r2SCAN predicts that a Zn atom (bonded to 4 O; 3.89 Å from the defect) at an O vacancy holding two H (charge 0; as two H on metals; the missing O was bonded to 2 Ga and 1 Zn; nearest metals Ga at 1.8 Å, Zn at 2.0 Å, Ga at 2.8 Å, Zn at 3.2 Å and Zn at 3.3 Å) in amorphous Ga-Zn-O with Ga:Zn = 1:5 (remark: such values missed their lab check; a learned potential made the glass; includes a lasting rearrangement of the glass) has a zinc-67 quadrupolar coupling C_Q of 23.4 MHz and a quadrupolar asymmetry of 0.28.
PBEsol predicts that the band of the N-H stretch of hydrogen-bonded NH2 bonded to Hf and Si (one mode per cell) at the reacting site before the step N-HfCl(NH2)2* + NH3 → N-Hf(NH2)3* + HCl (earlier: HfCl4 binds at N-H and loses Cl as HCl, then NH3 replaces the grafted group's Cl with NH2, releasing HCl (twice)) on (0001)-oriented β-Si₃N₄ with 6.0 NH₂ and 6.0 NH surface species per nm² (cell covering 1.5 square nanometres) (remark: not checked against measurements) has an out-of-plane IR intensity per cell of 17 km/mol.
r2SCAN gives an In atom (bonded to 5 O; 3.00 Å from the defect) at interstitial H (charge +1; as a hydroxyl; nearest metals In at 2.7 Å, In at 2.8 Å, In at 3.0 Å, Ga at 3.2 Å and Ga at 3.3 Å) in low-density amorphous structure of InGaZnO₄ at 5.53 grams per cubic centimetre (remark: such values missed their lab check, which had only other elements; a learned potential made the glass; includes a lasting rearrangement of the glass) a C_Q (e²qQ/h) of ¹¹⁵In of 272 MHz and a quadrupolar asymmetry of 0.27.
HSE06 on r2SCAN geometries gives an O atom (bonded to 3 In and 1 Zn; 3.45 Å from the defect) at an O vacancy holding one H (charge -1; as H on metal; the missing O was bonded to 1 In and 2 Zn; nearest metals Zn at 1.8 Å, Zn at 2.0 Å, In at 2.1 Å, In at 3.3 Å and Ga at 3.4 Å) in In-Ga-Zn oxide (amorphous, 3:1:2 metal atomic ratio) (remark: such values missed their lab check; a learned potential made the glass; it may ionize in a larger cell; metals trap two of the electrons, and in HSE06 such forms are almost never as stable as charge +1) a ¹⁷O quadrupolar coupling constant C_Q of -1.82 MHz.
r2SCAN on r2SCAN+rVV10 geometries predicts that the reaction Si-O + NH3 → Si-NH2 + H-O of one molecule with one Si-O bond in amorphous ZrSiO4 (at one 1.64 Å bond picked as typical, with the attacked Si bonded to 4 O, and the leaving O to 2 Si at an angle of 120° to the bond) (remark: barely checked against measurements; a learned potential made the glass; other bonds change too; probably about 0.2 eV too low, to judge by coupled cluster on molecules; the search is unsure in glasses with a metal; the highest of 2 saddles; includes the molecule's move from another atom, where it may react more easily) has a transition-state energy above the molecule's lowest state beside the bond of 2.59 eV.
harmonic transition-state theory on optB88-vdW//rev-vdW-DF2 predicts that the reaction Ir(Cp)* + O* → Ir(cyclo[CCHCHCHCH])* + OH* on Ir(111) (remark: the same calculation in rev-vdW-DF2 missed its lab check on barriers; an adsorbate's ring lies on the surface, and has nearly left its metal) has a log10 k_b (s⁻¹ per site, unit coverages) at 300 °C of 6.2.
r2SCAN+rVV10 predicts that monoclinic P21/c HfO₂ with 3.12% anion-site C doping and 3.12% of O sites vacant for charge compensation (Hf₃₂C₂O₆₀ supercell, zero stress) has a Z*(Hf), mean of 5.03 e, a Z*(C), mean of -3.24 e and a Z*(O), mean of -2.57 e.
HISS + transition-state theory with a kT/h prefactor gives a Si dangling bond (backed by two Si and one Ge, a centre of the Pb family) near the interface of SiO2 on Si0.5Ge0.5(001) strained to Si (0.9 Å into the Si0.5Ge0.5 from interface 1, total charge 0, reaction: Si• + HF → Si-F + H) (remark: one path at one site in one model; the released atom ends up bonded, not free; an end point may not be fully relaxed; more than one step, with one saddle converged; not checked against measurements) a base-10 logarithm of the zero-point-corrected forward rate in s⁻¹ at 125 °C of -4.1 and a base-10 logarithm of the zero-point-corrected forward rate in s⁻¹ at 400 °C of 3.1.
LAK on r2SCAN geometries gives an O atom (bonded to 1 In and 3 Zn; 3.16 Å from the defect) at interstitial H (charge -1; as a hydroxyl; nearest metals Zn at 2.4 Å, Zn at 2.5 Å, Zn at 2.7 Å, Zn at 2.8 Å and Zn at 2.8 Å) in amorphous In-Zn-O with In:Zn = 1:5 (remark: such values missed their lab check; a learned potential made the glass; it may ionize in a larger cell; metals trap two of the electrons, and in HSE06 such forms are almost never as stable as charge +1) a ¹⁷O quadrupolar coupling constant C_Q of 1.48 MHz.
RPBE gives grain boundary diffusion of Ir along the Σ5 (310)[001] symmetric tilt grain boundary in fcc Rh (remark: the same calculation in r2SCAN missed its lab check; may depend on the cell's width) an Arrhenius activation energy for diffusion along [13̄0], including any point-defect formation term of 1.51 eV, an activation energy in the easiest direction minus the bulk value of -2.42 eV and a difference between grain-boundary and bulk activation energies plus segregation energy (lowest-barrier direction) of -2.46 eV.
HSE06 gives the point defect Sb_N in AlN (aluminum nitride) (charge -1, spin 1/2, about Cs symmetry, nucleus: Al with 4 N at 1.90 to 1.94 Å, 3.24 Å from the atom with the most spin) (remark: the isotropic part lacks core polarization) a ²⁷Al isotropic hyperfine coupling constant of 40.1 MHz and a ²⁷Al dipolar hyperfine coupling b (A_∥ = a_iso + 2b) of 1.15 MHz.
optB88-vdW//rev-vdW-DF2 predicts that CH2CHCH2 adsorbed on Si-terminated PtSi(011) (axes b < a < c) precovered with 15.8 Si per nm² (1.58 nm² cell) (remark: the same calculation in rev-vdW-DF2 missed its lab check on clean surfaces; the surface itself rearranges; the search may have missed a lower arrangement of the layer) has a formation energy referenced to gas-phase CH₄ and H₂ of 1.69 eV and a change in E_ads with respect to the pristine surface (positive = less strongly bound) of -0.07 eV.